1. NaCl-type TbAs: r²SCAN (remark: 4f levels left out) computed band gap with SOC (negative for band overlap) -0.84 eV
2. CsPbSb (Imm2), temperature: 600, doping: 20: r2SCAN's bands with HSE06's correction to the gap (with spin-orbit coupling) computed band gap with SOC (negative for band overlap) 0.85 eV
3. RbCuH2 (C2/c), temperature: 600, doping: 21: r2SCAN's bands with HSE06's correction to the gap (with spin-orbit coupling) computed band gap with SOC (negative for band overlap) 2.47 eV
4. SnSeS (P21/m), temperature: 600, doping: 20: r2SCAN's bands with HSE06's correction to the gap (with spin-orbit coupling) computed band gap with SOC (negative for band overlap) 1.42 eV
5. RbTaCl6 (F-43m), temperature: 600, doping: 21: r²SCAN computed band gap with SOC (negative for band overlap) 2.90 eV
6. BaSiH6 (R-3m), temperature: 600, doping: 21: r2SCAN's bands with HSE06's correction to the gap (with spin-orbit coupling) computed band gap with SOC (negative for band overlap) 3.05 eV
7. LuCuTe2 (P3m1), temperature: 600, doping: 20: r2SCAN's bands with HSE06's correction to the gap (with spin-orbit coupling) computed band gap with SOC (negative for band overlap) 0.98 eV